Simulation summary

| crystal | symmetry | case | functional | remark | result |
|---|---|---|---|---|---|
| Co3Pd | P-3m1 | -3% uniaxial strain along [0001] | PBEsol | - | density of states within about 0.4 eV of the Fermi level 1.066 states/eV per atom; spin polarisation near the Fermi level -56.25 %; largest spin moment on one atom 1.915 μB; energy relative to the unstrained cell 11.49 meV/atom; uniaxial stress, positive in tension -10.37 GPa |
| TaMoTe4 | P-3m1 | - | rev-vdW-DF2 | doubtful | density of states within about 0.4 eV of the Fermi level 0.434 states/eV per atom |